| crystal | space group | case | method | remark | result |
|---|---|---|---|---|---|
| Zr$_2$PbO$_2$ | I4/mmm | neutral Zr-on-Pb antisite defect (ZrPb), 25-atom supercell | v2-sregTM | doubtful: the average over energy may be far from the value at the Fermi level itself, and can even change the other way | N(E) within ~0.4 eV of E$_F$ 0.500 states/eV per atom |
| LaPd4P2 | P42/mnm | C substituting for P, 1 in 8 | HSE | - | N(E) within ~0.4 eV of E$_F$ 0.368 states/eV per atom |
| FeRh5Ga4 | P4/mmm | - | HSEsol | - | N(E) within ~0.2 eV of E$_F$ 0.261 states/eV per atom; spin polarization P close to the Fermi level -18.23 %; maximum atom-resolved spin moment 3.695 μB |
| ordered Ge$_{0.25}$Si$_{0.75}$ | Pmmn | - | HSE12 | - | calculated lowest direct bandgap 1.493 eV |
| α-magnesium sesquicarbide | - | substitutional Na on the Mg site (NaMg), 1/16 substitution | vdW-DF-cx | doubtful: the moment doesn't fit the electron count, so bands are partly filled on this k-mesh | M$_{tot}$ per cell 0.681 μB; maximum atom-resolved spin moment 0.050 μB |
| Ti$_5$V$_3$Al$_2$N$_6$ | P3m1 | - | r2SCAN+rVV10 | doubtful: it includes the strain energy of another functional's geometry | formation enthalpy -1.48 eV/atom |
| Pt$_4$Cu | I4/m | - | MACE-MPA-0 (machine-learned potential) | - | VRH shear modulus G 63.50 GPa; Young's modulus (Voigt–Reuss–Hill average) 174.2 GPa; elastic stiffness constant C$_{11}$ 297.8 GPa; elastic stiffness constant C$_{12}$ 186.3 GPa; elastic stiffness constant C$_{13}$ 199.1 GPa; elastic stiffness constant C$_{33}$ 279.2 GPa |
| SrCaInN | Cmcm | - | LDA | - | N(E) within ~0.2 eV of E$_F$ 0.321 states/eV per atom |
| Na2TiTeO6 | R-3 | (11-20) surface, 5.4 Å film | GGA-PBEsol | - | ionization potential (IP) 6.04 eV |
| HfCuZn | P$\bar{6}$m2 | (11$\bar{2}$0) facet, film thickness 12.8 Å | r²SCAN | - | ⟨d$_{NN}$⟩ 2.568 Å; extent of the slab's atomic coordinates along the surface normal 11.00 Å; closest atom–atom distance 2.410 Å |
| ordered InSbSe$_{1.5}$Te$_{1.5}$ | P1 | 2D form, layer count 2 | r2SCAN+D3(BJ) | - | calculated energy gap 0.00 eV |
| chalcopyrite silver aluminium sulfide | I$\bar{4}$2d | substitutional Ti on the Ag site (TiAg), 1/10 substitution | r2SCAN+D3(BJ)-ATM | - | M$_{tot}$ per cell 2.926 μB; maximum atom-resolved spin moment 1.783 μB |
| CaTaNO2 | I4/mcm | (100) surface, 10.9 Å film | HSE | - | electron affinity χ 2.87 eV |
| TaSnPt2Se8 | Pm | neutral Se vacancy (site 5 of 8), 24-atom cell, from the pure elements | HSE06+D3(BJ) | doubtful: it includes the strain energy of another functional's geometry | defect formation energy 2.08 eV |
| Sr$_2$CaP$_2$O$_8$ | R$\bar{3}$m | - | GGA-PBEsol | - | atomic volume 12.3 Å³/atom |
| In$_2$Ga$_2$N$_3$As | P3m1 | (11$\bar{2}$0) facet, film thickness 8.9 Å | HSE | - | calculated lowest direct bandgap 0.534 eV |
| GaAs (gallium(III) arsenide) | - | substitutional Cu on the Ga site (CuGa), 1/16 substitution | r2SCAN+D3(BJ)-ATM | doubtful: the moment doesn't fit the electron count, so bands are partly filled on this k-mesh | M$_{tot}$ per cell 0.889 μB; maximum atom-resolved spin moment 0.166 μB |
| Ba$_2$Mg$_6$In | C2/m | (100) facet, film thickness 5.3 Å | r²SCAN | - | vacuum work function 2.76 eV |
| Ti$_2$VO$_6$ | P4$_2$/mnm | - | HSE | - | calculated E$_{gap}$ (HOMO-LUMO) 2.231 eV; maximum atom-resolved spin moment 0.844 μB |
| stannite Cu2ZnGeSe4 | I-42m | Re substituting for Ge, 1 in 4 | r²SCAN | - | M$_{tot}$ per cell 1.074 μB; maximum atom-resolved spin moment 0.580 μB |
| HfW$_3$Mo$_4$N$_8$ | Pm | substitutional C on the N site (CN) (site 5 of 8), dopant: C, 12.5% | r²SCAN | - | N(E) within ~0.4 eV of E$_F$ 0.355 states/eV per atom |
| CaYAuAg | F-43m | - | PET-OMat-S (machine-learned potential) | without LO-TO splitting | highest Γ-point phonon frequency 190 cm-1 |
| FrTlCl3 | - | (110) film, about 8 Å thick, with I for the outermost Cl | GGA-PBEsol | - | electron affinity χ 4.86 eV |
| BaSr$_2$Ca$_3$ | P4/mmm | - | mBEEF | doubtful: it includes the strain energy of another functional's geometry | formation enthalpy 0.04 eV/atom |
| BaOsF$_6$ | R$\bar{3}$ | (11$\bar{2}$0) facet, film thickness 3.7 Å | HISS | - | maximum atom-resolved spin moment 1.248 μB |
| HfAuAl | P6$_3$/mmc | (11$\bar{2}$0) facet, film thickness 4.4 Å | SCAN+rVV10 | - | N(E) within ~0.2 eV of E$_F$ 0.758 states/eV per atom |
| TiMnAl$_2$ | P4/mmm | neutral vacancy on the Ti sublattice (VTi), 32-atom supercell | r²SCAN | - | N(E) within ~0.4 eV of E$_F$ 0.558 states/eV per atom; spin polarization P close to the Fermi level -19.35 %; maximum atom-resolved spin moment 3.306 μB |
| Sc$_5$CN$_4$ | I4/m | - | TM | - | N(E) within ~0.2 eV of E$_F$ 0.303 states/eV per atom |
| ordered In$_{0.2}$Ga$_{0.2}$Al$_{0.6}$P | Cm | neutral Ga-on-Al antisite defect (GaAl) (site 1 of 3), 30-atom supercell | HSE | - | calculated largest energy gap near the Fermi level 1.851 eV; calculated E$_{gap}$ (HOMO-LUMO) 1.851 eV |
| Hg3ZnSe2Te2 | R3m | - | Stillinger-Weber (force field) | - | bulk elastic modulus 49 GPa |
| La$_3$Ni$_2$N$_3$Sb$_2$ | I4/mmm | - | r²SCAN | - | a-axis length 3.940 Å; unit-cell parameter c 23.61 Å; mass density 7.427 g/cm³; ⟨d$_{NN}$⟩ 2.325 Å; avg. NN distance (Sb) 2.096 Å |
| Pd5Zn6 | C2/m | (010) surface, 12.8 Å film | HISS | - | calculated energy gap 0.00 eV |